DFT results

| crystal | space group | system | functional | remark | result |
|---|---|---|---|---|---|
| Si dangling bond (backed by one Ge, one O and one Si) near the interface of HfO2/SiO2 on Si0.5Ge0.5(001) strained to Si | - | 0.7 Å into the Si0.5Ge0.5 from interface 1, the upper (001) face of Si0.5Ge0.5 against SiO2, total charge 0, reaction: Si• + H2 → Si-H + H | hybrid DFT (HSE06) | one path at one site in one model; the released atom ends up bonded, not free; this method missed its lab check | energy of the initial state relative to the neutral dangling bond alone and H2 in the gas 0.14 eV; energy of the transition state relative to the neutral dangling bond alone and H2 in the gas 1.04 eV; energy of the final state relative to the neutral dangling bond alone and H2 in the gas 0.32 eV; reaction energy from separated reactants to separated products 1.01 eV |
| vacuum-separated ZrO2 (100) slab containing 10 cation planes and constructed from the tetragonal structure (space group P42/nmc) | - | 3.6 x 3.6 x 5.2 Å reference cell for hkl, uncovered surfaces | r2SCAN+rVV10 | not checked against measurements; it may have no barrier to the lower form; only metastable; the k-mesh can miss a band edge | ionisation energy (mean of both faces) 6.17 eV; electron affinity (mean of both faces) 2.60 eV; calculated band gap (counting any surface states) 3.57 eV |
| fluorinated m-HfO2(-111) at a coverage of 18.3 F atoms nm⁻² | - | O atom (bonded to H and C, and to Hf of the surface; donating an H bond to F) of intact adsorbed EtOH, θ = 0.76 nm⁻² | PBEsol ΔSCF on r2SCAN+rVV10 geometries | not checked against measurements; the surface is metastable, as it has a lower form; a bond of the surface opens | core-level O 1s binding-energy shift (relative to O bonded to H and C in gaseous EtOH) 0.90 eV |
| β-Si3N4 | P63/m | C on N's site next to C on Si's site, charge +1, C1 symmetry, local vibrational mode: the highest of 4, in a phonon gap | HSE06 at r2SCAN's lattice | its lab check passed, but had no case like this; the structure may be metastable in r2SCAN | harmonic wavenumber (84-site cell, one k-point) 815 cm-1 |
| a-InGaZnO4 (cooling rate 3 K/ps) | - | Zn atom (bonded to 4 O; 3.88 Å from the defect) at interstitial H (charge +1; as a hydroxyl; nearest metals Ga at 2.3 Å, Zn at 2.4 Å, Zn at 2.5 Å, Ga at 2.6 Å and Zn at 3.2 Å) | DFT (r2SCAN) | not checked against measurements; a learned potential made the glass; without the cell's charged background, about 0.2 eV higher per unit of positive charge; with the core hole its sign may differ | initial-state Zn 1s binding-energy shift (relative to its element's mean in the defect-free film) -0.28 eV; initial-state Zn 1s binding-energy shift (relative to the same atom without the defect) -0.04 eV |
| cubic diamond (carbon) | - | substitutional Li impurity (LiC), defect charge +1, 2S = 2, Li in a relaxed off-centre position, n_def = 1×10²⁰ cm⁻³, phonon-carrier scattering not included | r2SCAN + T-matrix and Boltzmann transport | this method missed its lab check on dopants that give free carriers; leaves out scattering by the defect's spin or reorientation; rough, as an atom is too loosely held to be harmonic | mean phonon-defect scattering rate (4 THz) 0.68 ns⁻¹; mean phonon-defect scattering rate (6 THz) 4.0 ns⁻¹; mean phonon-defect scattering rate (8 THz) 16 ns⁻¹; mean phonon-defect scattering rate (12 THz) 250 ns⁻¹; mean phonon-defect scattering rate (16 THz) 150 ns⁻¹; mean phonon-defect scattering rate (24 THz) 110 ns⁻¹ |
| quartz (silica) | P3221 | defect pair of a substitutional B impurity at the Si site and an interstitial Li atom (B_Si–Li_i), charge 0, C1 but nearly C2 symmetry, local vibrational mode: the 4th highest of 4, in a phonon gap | DFT (r2SCAN) | its lab check passed, but had no case like this; may lie within the host's longitudinal optical band | isotope shift of the harmonic wavenumber (¹⁰B in place of ¹¹B at the defect's B) 29.1 cm-1 |
| the reaction Ru(cymene)* → Ru* + cymene* on Ru(0001) | - | cymene: p-cymene | harmonic transition-state theory on r2SCAN+rVV10//rev-vdW-DF2 | the same calculation in rev-vdW-DF2 missed its lab check on barriers; the saddle has no imaginary mode on a rigid slab | log10 of the forward rate constant in s⁻¹ (200 °C) 5.6; log10 of the forward rate constant in s⁻¹ (300 °C) 6.6; log10 of the forward rate constant in s⁻¹ (400 °C) 7.4; log10 of the backward rate constant in s⁻¹ (300 °C, per site at unit coverages) 3.2 |
| SiMe3(OH) adsorbed on hydroxylated anatase TiO2(001), with 4.7 terminal OH per nm² | - | coverage 0.78 per nm², intact | r2SCAN+rVV10 | the real surface's reconstruction is left out | shortest hydrogen bond (O-H···O, from the surface's H to the acceptor) 1.54 Å; largest change in O-H bond length on adsorption 0.021 Å; largest change in Si-O bond length on adsorption 0.017 Å |
| Si dangling bond back-bonded to two Si and one O near the Al2O3/Si(001) interface | - | 0.6 Å into the Si from interface 2, the lower (001) face of Si against Al2O3, total charge 0, reaction: Si• + H2O → Si-OH + H | HISS + transition-state theory with a kT/h prefactor | one path at one site in one model; the molecule starts bonded to another atom; a route with other bond changes is lower; the released atom ends up bonded, not free; an end point may not be fully relaxed; not checked against measurements | log10 of the zero-point-corrected forward rate per second (at 125 °C) -7.4; log10 of the zero-point-corrected forward rate per second (at 400 °C) 1.1 |
| ionizing collision of an electron with a free GeF(NH2)3 molecule producing Ge(NH2)3 + F⁺ + 2e | - | - | PBE0-D3(BJ)//ωB97X-D3(BJ) | not checked against measurements | thermochemical threshold energy at 0 K 22.86 eV |
| reaction of HF2⁻(aq) with the low-k SiOCH model cluster Si(CH3)3-CH3 that cleaves the Si–C bond | - | 3 additional explicit water molecules, 1 M etchant, direct pathway without adduct formation | PBE0-D3(BJ)/SMD//B3LYP-D4 | this method missed its lab check; the change with temperature is unreliable; B3LYP-D4 and ωB97M-V disagree, so the saddle may be misplaced | log10 of the Eyring rate per bond in s⁻¹ (80 °C, 1 mol/L of etchant) -15.7 |
| isolated neutral N–Sn diatomic system | - | best candidate found for the electronic ground state | scalar-relativistic r2SCAN | - | energy of the next electron configuration found above the lowest (0.45 Å apart) 0.29 eV; energy of the next electron configuration found above the lowest (0.7 Å apart) 0.01 eV; energy of the next electron configuration found above the lowest (0.8 Å apart) 0.68 eV; energy of the next electron configuration found above the lowest (0.9 Å apart) 0.48 eV; energy of the next electron configuration found above the lowest (1 Å apart) 0.45 eV; energy of the next electron configuration found above the lowest (1.8 Å apart) 0.31 eV |
| gas-phase dissociative ionization e⁻ + iPrCpH → C7H9 (SMILES C[CH]C1=CC=CC1) + CH3⁺ + 2 e⁻ | - | parent molecule: 1-isopropylcyclopentadiene | PBE0-D3(BJ)//ωB97X-D3(BJ) | - | thermochemical threshold energy at 0 K 12.68 eV |
| H-terminated Ge(111) (one H per surface Ge atom) | - | etch step (*Ge)3GeH + HF(g) → (*Ge)2GeHF + *GeH (HF breaking the Ge-Ge back bond), supercell cross-section 1.25 nm² | HSE06-D3(BJ)//r2SCAN+rVV10 with a ωB97M-V cluster correction | not checked against measurements | adsorption energy before reaction (negative if bound) -0.13 eV; reaction energy (from the separated reactants to the product) 0.62 eV |
| gaseous (CH2SiCl2)2 | - | name: 1,1,3,3-tetrachloro-1,3-disilacyclobutane | r2SCAN-D4//ωB97X-D3(BJ) | - | adiabatic ionization energy 9.40 eV |
| the gas-phase dissociative electron attachment e⁻ + NHtBu → (CH3)2CNH + CH3⁻ | - | parent molecule: tert-butylaminyl radical | r2SCAN-D4//ωB97X-D3(BJ) | not checked against measurements | thermochemical threshold energy at 0 K 0.70 eV |
| gas-phase reaction Si(OCH3)3(CH2CH2CH3) + Si(OH)(OSiH3)3 → Si(OCH3)2(CH2CH2CH3)(OSi(OSiH3)3) + CH3OH | - | second reactant: a molecular model of a lone silanol; surface modeled: silica | transition-state theory with Eckart tunneling on r2SCAN-D4//ωB97X-D3(BJ) | not checked against measurements | log10 of the rate constant in cm³ molecule⁻¹ s⁻¹ (100 °C, high-pressure limit) -26.3; log10 of the rate constant in cm³ molecule⁻¹ s⁻¹ (200 °C, high-pressure limit) -24.7; log10 of the rate constant in cm³ molecule⁻¹ s⁻¹ (300 °C, high-pressure limit) -23.7; log10 of the rate constant in cm³ molecule⁻¹ s⁻¹ (400 °C, high-pressure limit) -22.9 |
| rutile TiO2 supercell (16 formula units) with 1 Ga and 1 Ta substituting for Ti atoms | - | lowest arrangement found, stress-free, space group Fmmm, the ideal rutile cell's axes a ≤ b | DFT (PBEsol) | the same calculation in PBEsol on the r2SCAN+rVV10 structure missed its lab check; its symmetry isn't settled | optical permittivity along a 6.98; optical permittivity along b 6.98; optical permittivity along c 8.32 |
| TiAlN2 | I41/amd | interstitial Na atom (Na_i), ordered phase of the alloy | RPBE on r2SCAN geometries | not checked against measurements; a lower, disordered structure isn't counted; it pushes an atom of Al off its site | solution energy (against bulk Na) 8.98 eV |
| C15 HfNi2 | Fd-3m | relaxed using the r2SCAN functional | LAK + Boltzmann transport with a constant mean free path | the same calculation in r2SCAN missed its lab check; the mean Hall coefficient's sign depends on the scattering that is assumed | ordinary weak-field Hall coefficient at 295 K (negative if electron-like) 3.81 ×10⁻¹⁰ m³/C |
| the gas-phase ion-pair formation e⁻ + Ir(CO)(PF3) → Ir(PF3)⁻ + CO⁺ + e⁻ | - | - | ωB97M-V//ωB97X-D3(BJ) | not checked against measurements; unsure, as CCSD(T) disagrees; includes a large, rough spin-orbit shift; a ground state's spin is unsure | thermochemical threshold energy at 0 K 15.19 eV |
| titanium disilicide | Fddd | substitutional Re impurity at the Si site (ReSi), cell axes in order of increasing length a, b, c | DFT (PBEsol) | not checked against measurements | formation energy relative to that of Re's most stable site (extreme Ti-rich limit, where a native defect costs no energy) 0.35 eV; formation energy relative to that of Re's most stable site (extreme Si-rich limit, where a native defect costs no energy) 5.64 eV; formation energy relative to that of Re's most stable site (chemical potentials midway between their two extremes) 3.00 eV |
| zinc-blende InP | F-43m | Ru on In's site, charge +1 | PBEsol (partly with r2SCAN force constants) + T-matrix | not checked against measurements; the defect's scattering is probably a little low; a weak resonance can come from the cell's size; from a small supercell, whose images affect the defect strongly | resonant phonon-scattering frequency 2.8 THz |